r²SCAN gives Cu segregated at the Σ5 (210)[001] symmetric tilt grain boundary in fcc Ir (solute replacing Ir at 1.9 Å from the GB plane, coverage of 1 atom per 0.83 nm²) (remark: this method missed its lab check) an energy change on moving the solute from a substitutional site in bulk Ir to the segregation site of 0.01 eV.